Simulation summary

Cu-doped Σ7 (0001) twist grain boundary in hcp Ru, on the Ru site under the strongest compression, 1 solute/1.33 nm² by r2SCAN (remark: this method missed its lab check) -> segregation energy from a substitutional site in bulk Ru (negative if bound) -0.20 eV
Cu segregant at the Ti-terminated Ru(0001)/TiN(111) coincidence interface, one solute atom per 1.01 nm², with TiN strained 0.3% and 0.3% to fit a 16:13 surface-cell match at 13.9° rotation by RPBE (remark: not checked against measurements; an idealized interface, with no sites tried inside the TiN) -> segregation energy from a substitutional site in bulk Ru (negative if bound) (most stable site) -0.58 eV